According to HSE06@PBE, Cs2SeBr6 in Fm-3m has a calculated energy gap of 2.68 eV.